r2SCAN gives Eu2C6S (#164) a formation energy of -0.6 eV per atom.